Simulation summary

pristine (0001) facet of β-phase Si3N4, F atom (in F3W; bonded to W; one of 2 alike) of the adsorbed product of the step WF5* → WF4* + F* (earlier: WF6 dissociates at its bond to F), at a coverage of 0.67/nm²; r2SCAN on r2SCAN+rVV10 geometries (remark: the surface is metastable, as it has a lower form; the product may have lower forms; less sure, as electrons probably drifted into a level that the hole pulls down); Bader charge of F (with the core hole, counting its charge): 0.04 e; adsorbate's gain of Bader electrons with the core hole (which overstates the charge transfer): 0.54
hydroxylated monoclinic HfO2(001), with 7.6 bridging OH per nm², F atom (bonded to Mo; F-Mo 1.84 Å; one of 2 alike) of intact adsorbed MoF6, coverage 0.95 per nm²; r2SCAN on r2SCAN+rVV10 geometries (remark: at best metastable, as a reacted form is lower; less sure, as electrons probably drifted into a level that the hole pulls down); Bader charge of F (with the core hole, counting its charge): 0.05 e; adsorbate's gain of Bader electrons with the core hole (which overstates the charge transfer): 0.32
trigonal Nb2N (space group P-31m), F bound to the N vacancy, energetically most favorable N site, F adjacent to 6 Nb; r2SCAN; Bader charge of F: -0.89 e; Bader volume of F: 8.5 Å³
bare β-Ga2O3(010), F atom (in F3Si; bonded to Si, and to Ga of the surface) of reacted SiF4 (split into F3Si (on Ga and O) and F (on Ga)), coverage 0.73 per nm²; r2SCAN on r2SCAN+rVV10 geometries (remark: the surface is metastable, as it has a lower form; other products may be lower); Bader charge of F (ground state): -0.84 e; Bader charge of F (with the core hole, counting its charge): -0.05 e; adsorbate's gain of Bader electrons with the core hole (which overstates the charge transfer): 0.16
unfunctionalized (0001) face of hexagonal La2O3, F atom (in F4S; bonded to S; F-S 1.63 Å) of reacted SF6 (split into F4S (on La) and 2 × F (on La)), at a coverage of 0.83/nm²; r2SCAN on r2SCAN+rVV10 geometries (remark: other products may be lower; a little less sure, as it converged slowly); Bader charge of F (with the core hole, counting its charge): 0.05 e; adsorbate's gain of Bader electrons with the core hole (which overstates the charge transfer): 0.13